DFT results

formula & space group & system & functional & remark & result \\
\hline
alpha-Si3N4 & P31c, trigonal & substitutional rhodium impurity at the silicon site, substitutional on Wyckoff letter c (multiplicity 6), nitrogen coordination number 4, mean neighbour distance 1.74 Å & hybrid DFT (HSE06) & this charge state isn't settled & d_min(Rh–N), q = -2 2.00 Å; Rh off-site displacement, q = -2 0.43 Å; d_min(Rh–N), q = -4 2.05 Å; Rh off-site displacement, q = -4 0.68 Å; d_min(Rh–N), q = -5 2.06 Å; Rh off-site displacement, q = -5 0.80 Å \\
h-BN & P63/mmc, hexagonal & substitutional rhodium impurity at the boron site & hybrid DFT (HSE06) & - & d_min(Rh–N), q = -2 1.98 Å; Rh off-site displacement, q = -2 1.28 Å; d_min(Rh–N), q = -3 2.08 Å; Rh off-site displacement, q = -3 1.04 Å \\